Computed values

DFT-LDA run on FePdP (100) surface (P4/nmm), 9.0 Å film (remark: doubtful: it includes the strain energy of another functional's geometry) finished: surface energy = 2.28 J m⁻²
GGA-PBEsol run on ZrTiN2 (010) surface (C2/m), 4.7 Å film finished: surface energy = 2.96 J m⁻²
HSE06 hybrid DFT run on CaSe2O5 (001) surface (C2/c), 5.4 Å film finished: average distance from each atom to its closest neighbor = 1.758 Å, vertical distance between the film's topmost and bottommost nuclei = 4.585 Å, min. internuclear distance = 1.643 Å
HSE06 hybrid DFT run on KFeAgF6 (C2) finished: theoretical bandgap = 2.98 eV
HSE06 hybrid DFT run on Ba2Y2Bi2S (I4/mmm), (100) surface, 10.3 Å film (remark: doubtful: it includes the strain energy of another functional's geometry) finished: surface energy = 0.55 J m⁻²
r2SCAN+SOC run on Pd7InGe2 (Fmmm), substitutional As on the Ge site, 1 in 6 (remark: doubtful: it includes the strain energy of another functional's geometry) finished: energy of substitution = 0.22 eV
r2SCAN meta-GGA run on TiCoGe (P31m), substitutional Pd on the Ge site (next to 3 Co and 6 Ti), 1 in 9 finished: cell parameter a = 6.443 Å, c-axis length = 3.445 Å, average distance from the impurity site to the 9 nearest atoms = 2.585 Å
MS-PBEl run on CaC2-type YC2, substitutional Cl on the C site, 1 in 16 (remark: doubtful: it includes the strain energy of another functional's geometry) finished: energy of substitution = 1.51 eV